Simulation summary

formula  case  functional  remark  result
O interstitial solute at the 22° (10 -9 -1 7)/(5 -11 6 7) asymmetric GB in hcp-Ru  rank 11 among 136 sites, lowest MLIP energy first, solute density 0.84 nm⁻²  PBEsol + Landauer transport  the same calculation in r2SCAN missed its lab check on pure metals' clean boundaries; the solute changed the boundary's structure  increase in resistance-area product over the clean boundary 0.007 fΩ m²; area-specific resistance 0.675 fΩ m²; R̄ (incident from (10 -9 -1 7) grain) 51.0 %; R̄ (incident from (5 -11 6 7) grain) 52.2 %; Landauer conductance divided by cross-sectional area 0.7650 ×10¹⁵ S/m²
Al at the Σ9 (111)/(-1-15)[1-10] asymmetric tilt grain boundary in fcc Cu  substituting for Cu, 1.0 solute atoms per nm²  PBEsol + Landauer transport  the same calculation in r2SCAN missed its lab check on pure metals' clean boundaries; a lower structure may exist; may not be converged  increase in resistance-area product over the clean boundary 0.001 fΩ m²; area-specific resistance 0.145 fΩ m²; R̄ (incident from (111) grain) 13.3 %; R̄ (incident from (-1-15) grain) 14.7 %; Landauer conductance divided by cross-sectional area 0.9663 ×10¹⁵ S/m²
B impurity in a Σ13 [-111](431) symmetric tilt boundary of BCC Mo  interstitial, 3.95 solute atoms/nm²  r2SCAN + Landauer transport  this method missed its lab check on pure metals' clean boundaries; the solute changed the boundary's structure; may not be converged  increase in resistance-area product over the clean boundary -0.033 fΩ m²; area-specific resistance 0.777 fΩ m²; mean electron reflectivity 47.9 %; Landauer conductance divided by cross-sectional area 0.6162 ×10¹⁵ S/m²